Within HSEsol, Na4Be4AsP3 [I4mm] (under 3 GPa pressure) is found to have a calculated Eg of 2.12 eV.